First-principles data

sapphire (Al2O3), In diffusing interstitially, path: the lowest for long-range travel along one line, charge +1
functional: r2SCAN meta-GGA
remark: a rival form or path lies close; not checked against measurements
migration volume (positive if pressure raises the barrier): 2.6 Å³
slope of the migration barrier with tensile biaxial strain in the (001) plane: -308 meV/%
slope of the migration barrier with tensile strain under uniaxial stress along [100] (minimum over orientations): -162 meV/%
slope of the migration barrier with tensile strain under uniaxial stress along [100] (maximum over orientations): -12 meV/%